DFT results

compound	symmetry	functional	result
Rb3PaU3S8	R-3m	r2SCAN+rVV10	uranium 5f occupation number per atom 3.1; occupied U 5f band centre relative to E_F -0.64 eV; sulfur 3p occupation number per atom 4.6; occupied S 3p band centre relative to E_F -3.87 eV
Ti12CuIn3	P4/mmm	r²SCAN	titanium 3d occupation number per atom 2.9; occupied Ti 3d band centre relative to E_F -1.36 eV; copper 3d occupation number per atom 9.6; occupied Cu 3d band centre relative to E_F -3.26 eV; indium 5s occupation number per atom 1.2; occupied In 5s band centre relative to E_F -6.39 eV
Ni3V(PO4)4	Pm	r2SCAN+U	oxygen 2p occupation number per atom 5.0; occupied O 2p band centre relative to E_F -3.85 eV
Au8In2Sn	Immm	r²SCAN	tin 5s occupation number per atom 1.7; occupied Sn 5s band centre relative to E_F -7.46 eV; tin 5p occupation number per atom 2.9; occupied Sn 5p band centre relative to E_F -4.11 eV